DFT results

α-molybdenum diboride in P6/mmm by PBEsol -> density of states within about 0.2 eV of the Fermi level 0.483 states/eV per atom, mean Fermi velocity 6.561 10⁵ m/s